HISS gives MnAg7AuCu2 in Cm (remark: doubtful: it includes the strain energy of another functional's geometry) a ΔH_mix relative to MnAu8Cu2 (C2/m) and MnAg8Cu2 (C2/m) of -14.22 meV per atom.
PBEsol predicts that a PuOF(100) slab in P4/nmm (5.9 Å film) has a max. atomic spin moment m_s of 4.221 Bohr magnetons.
r2SCAN predicts that a neutral Zr interstitial in Zr4InN in P2/m (24-atom cell) has a max. displacement of host atoms of 1.117 Å.
SOGGA gives LaIr2SiGe in I2_12_12_1 a computed E_gap of 0.00 eV.
r2SCAN gives a CrV2MoN4(11-20) slab in P3m1 (4.1 Å film) a surface energy per unit area of 2.85 J m-2.
PBEsol gives an Y2CuGe6(010) slab in Amm2 (6.0 Å film) a surface energy per unit area of 1.10 J m-2.
r²SCAN+SOC gives BaPt4B4 in I4/m a near-Fermi-level density of states (DOS, window half-width ≈ 0.2 eV) of 0.201 states/eV per atom.
HISS predicts that the (100) surface of MnFe7 in I4/mmm (7.9 Å film) has a net spin moment of 3.00 μB/atom.
LDA predicts that YRh7 in Fm-3m has a near-Fermi-level density of states (DOS, window half-width ≈ 0.4 eV) of 1.058 states/eV per atom.
HSE06 predicts that the (010) surface of Cd4ZnSeTe4 in Cm (8.9 Å film) has a VBM depth below vacuum of 5.87 eV.
v2-sregTM gives Sc3N2 in P-3m1 a near-Fermi-level density of states (DOS, window half-width ≈ 0.4 eV) of 0.362 states/eV per atom.
r²SCAN+SOC gives Pt6Al5In3Si in R3 a formation energy of -0.76 eV per atom.
PBEsol predicts that a slab model of the (010) surface of Hf2NiGeSi (about 8 Å thick (on the ordered crystal's own axes), with V for the outermost Ge) has an average nearest-neighbour interatomic distance of 2.383 Å, a thickness d from the bottommost to the topmost atom of 6.309 Å and a substituent–host NN distance in the slab of 2.554 Å.
HSE06 predicts that the (110) surface of Pb3Sn2SeTe4 in I4/mmm (9.5 Å film) has an E_vac − E_CBM of 3.66 eV.
N12 gives Mn on the Ru site (MnRu) in LaYRu4 in F-43m (1 in 16) a near-Fermi-level density of states (DOS, window half-width ≈ 0.4 eV) of 1.294 states/eV per atom, a spin polarisation near the Fermi level of -1.20 % and a max. atomic spin moment m_s of 2.685 Bohr magnetons.
PBEsol predicts that a neutral H interstitial in Ca2Ir2GaSi in P4mm (24-atom cell, from the pure elements) has an E_form of -0.40 eV.
PBEsol0 gives a neutral Ga-on-Al antisite defect (GaAl) (site 2 of 2) in Ga6Al2P5Sb3 in R3m (48-atom cell) a computed maximum gap around the Fermi energy of 0.876 eV and a computed HOMO-LUMO gap of 0.876 eV.
HISS predicts that a two-dimensional crystal of HgI2 in I4_1/amd (2 layers) has a computed E_gap of 2.90 eV. Experimentally, bulk HgI2 (P42/nmc) has a band gap of 2.14 eV (300 K).
r²SCAN+rVV10 gives a TiNb2Cu(110) slab in P4mm (4.6 Å film) a surface energy per unit area of 2.30 J m-2.
LDA gives BaCuBiAs in P4/nmm (remark: doubtful: it includes the strain energy of another functional's geometry) a formation energy of -0.58 eV per atom.
PET-OMAD-S (machine-learned potential) predicts that a neutral Sn vacancy in Zr6RuSn2 in P-62m (27-atom cell, from the pure elements) has an E_form of 3.46 eV.
MS1 gives a Sc2InN(001) slab in Cmcm (9.0 Å film) a near-Fermi-level density of states (DOS, window half-width ≈ 0.2 eV) of 0.542 states/eV per atom.
r²SCAN+rVV10 gives a neutral Mn-on-Na antisite (site 1 of 3) in Na2MnSiSe4 in P-4 (32-atom cell, from the pure elements) (remark: doubtful: it includes the strain energy of another functional's geometry) an E_form of 2.29 eV.
r2SCAN gives a pyrite-type GeN2(110) slab (8.3 Å film) a surface energy per unit area of 2.71 J m-2.